Computed values

Q: What does r2SCAN give for an O atom (bonded to 1 In, 2 Ga and 1 Zn; to 1 In, 1 Ga and 1 Zn without the defect; 2.45 Å from the defect) at interstitial H (charge -1; as H on metal; nearest metals Zn at 1.8 Å, In at 1.9 Å, Ga at 2.7 Å, In at 3.2 Å and Ga at 3.2 Å) in amorphous phase of In-Ga-Zn-O with 1:3:2 cation stoichiometry (remark: such values missed their lab check; a learned potential made the glass; usually not the lowest form at this charge)?
A: The ¹⁷O quadrupolar coupling constant C_Q is -1.52 MHz and the EFG tensor asymmetry is 0.58.

Q: What does LAK on r2SCAN geometries give for an O atom (bonded to 2 Ga and 1 Zn at 1.80 to 1.99 Å) in a-InGaZnO₄ (low density, 4.75 g/cc) (pristine structure from quench run 4) (remark: such values missed their lab check; a learned potential made the glass)?
A: The ¹⁷O quadrupolar coupling constant C_Q is 5.52 MHz.

Task: estimate the HSE06 on r2SCAN geometries result for an O atom (bonded to 4 In; 3.17 Å from the defect) at an O vacancy (charge +2; the missing O was bonded to 3 In and 1 Ga; nearest metals In at 2.1 Å, Ga at 2.1 Å, In at 2.4 Å, In at 2.7 Å and Ga at 3.1 Å) in amorphous In-Ga oxide (In:Ga = 2:1) (remark: such values missed their lab check; a learned potential made the glass).
Answer: ¹⁷O quadrupolar coupling constant C_Q 2.10 MHz

Q: What does r2SCAN give for an O atom (bonded to 4 Zn; 2.96 Å from the defect) at an O vacancy holding one H (charge +1; as H on metal; the missing O was bonded to 4 Zn; nearest metals Zn at 2.0 Å, Zn at 2.1 Å, Zn at 2.2 Å, Zn at 2.6 Å and Zn at 3.6 Å) in a-InZnO (In:Zn = 1:5) (remark: such values missed their lab check; a learned potential made the glass; includes a lasting rearrangement of the glass; the sign means little, as η is near 1)?
A: The ¹⁷O quadrupolar coupling constant C_Q is 2.03 MHz and the EFG tensor asymmetry is 0.92.

Task: estimate the r2SCAN result for an O atom (bonded to 2 In and 1 Ga; 3.08 Å from the defect) at an O vacancy holding one H (charge -1; as H on metal; the missing O was bonded to 2 In, 1 Ga and 1 Zn; nearest metals In at 2.1 Å, Zn at 2.1 Å, Ga at 2.1 Å, In at 2.2 Å and Zn at 3.3 Å) in amorphous phase of In-Ga-Zn-O with 2:1:3 cation stoichiometry (remark: such values missed their lab check; a learned potential made the glass; metals trap two of the electrons, and in HSE06 such forms are almost never as stable as charge +1; includes a lasting rearrangement of the glass).
Answer: ¹⁷O quadrupolar coupling constant C_Q 5.48 MHz and EFG tensor asymmetry 0.45

Task: estimate the LAK on r2SCAN geometries result for an O atom (bonded to 1 In, 1 Ga and 1 Zn; 3.71 Å from the defect) at interstitial H (charge -1; as a hydroxyl; nearest metals Ga at 2.4 Å, Ga at 2.5 Å, In at 2.6 Å, Zn at 3.0 Å and In at 3.1 Å) in amorphous phase of In-Ga-Zn-O with 5:1:3 cation stoichiometry (remark: such values missed their lab check; a learned potential made the glass; it may ionize in a larger cell; metals trap two of the electrons, and in HSE06 such forms are almost never as stable as charge +1; includes a lasting rearrangement of the glass).
Answer: ¹⁷O quadrupolar coupling constant C_Q 3.90 MHz

Task: estimate the r2SCAN result for an O atom (bonded to 2 Ga and 1 Zn; 3.90 Å from the defect) at interstitial H (charge -1; as H on metal; nearest metals Ga at 1.5 Å, Ga at 2.0 Å, Ga at 3.2 Å, Zn at 3.3 Å and Ga at 3.6 Å) in a-GaZnO (Ga:Zn = 5:1) (remark: such values missed their lab check; a learned potential made the glass; usually not the lowest form at this charge; includes a lasting rearrangement of the glass).
Answer: ¹⁷O quadrupolar coupling constant C_Q 4.48 MHz and EFG tensor asymmetry 0.69

Q: What does LAK on r2SCAN geometries give for an O atom (of a hydroxyl; neighbours In at 2.12 Å (which has 6 O), In at 2.12 Å (5 O); H at 0.992 Å; 0.99 Å from the defect) at interstitial H (charge -1; as a hydroxyl; nearest metals In at 2.6 Å, In at 2.6 Å, In at 2.6 Å, In at 2.7 Å and In at 3.4 Å) in amorphous phase of In-Ga-Zn-O with 10:1:1 cation stoichiometry (remark: such values missed their lab check; a learned potential made the glass; it may ionize in a larger cell; metals trap two of the electrons, and in HSE06 such forms are almost never as stable as charge +1)?
A: The ¹⁷O quadrupolar coupling constant C_Q is 6.60 MHz and the EFG tensor asymmetry is 0.60.

Task: estimate the HSE06 on r2SCAN geometries result for an O atom (bonded to 2 In and 2 Zn; 2.80 Å from the defect) at an O vacancy (charge +2; the missing O was bonded to 4 In; nearest metals In at 2.4 Å, In at 2.4 Å, In at 2.5 Å, In at 2.7 Å and Zn at 3.0 Å) in a-InZnO (In:Zn = 1:2) (remark: such values missed their lab check; a learned potential made the glass; the structure isn't a minimum in HSE06).
Answer: ¹⁷O quadrupolar coupling constant C_Q 3.07 MHz

Task: estimate the LAK on r2SCAN geometries result for an O atom (bonded to 2 Ga and 2 Zn; 3.79 Å from the defect) at an O vacancy (charge +2; the missing O was bonded to 2 In and 2 Zn; nearest metals Zn at 2.2 Å, Zn at 2.4 Å, In at 2.5 Å, In at 2.7 Å and Ga at 2.9 Å) in amorphous phase of In-Ga-Zn-O with 2:1:1 cation stoichiometry (remark: such values missed their lab check; a learned potential made the glass; includes a lasting rearrangement of the glass).
Answer: ¹⁷O quadrupolar coupling constant C_Q 2.70 MHz

Task: estimate the LAK on r2SCAN geometries result for an O atom (bonded to 1 In and 2 Ga; 2.11 Å from the defect) at interstitial H (charge +1; as a hydroxyl; nearest metals Ga at 2.4 Å, Zn at 2.7 Å, In at 2.7 Å, Ga at 2.8 Å and In at 3.0 Å) in amorphous phase of In-Ga-Zn-O with 1:2:1 cation stoichiometry (remark: such values missed their lab check; a learned potential made the glass).
Answer: ¹⁷O quadrupolar coupling constant C_Q 4.19 MHz

Task: estimate the r2SCAN result for an O atom (bonded to 3 Ga; to 4 Ga without the defect; 1.96 Å from the defect) at an O vacancy (charge +2; the missing O was bonded to 3 Ga; nearest metals Ga at 1.9 Å, Ga at 2.1 Å, Ga at 2.3 Å, Ga at 3.0 Å and Ga at 3.1 Å) in amorphous Ga2O3 (remark: such values missed their lab check; a learned potential made the glass; includes a lasting rearrangement of the glass).
Answer: ¹⁷O quadrupolar coupling constant C_Q 5.52 MHz and EFG tensor asymmetry 0.63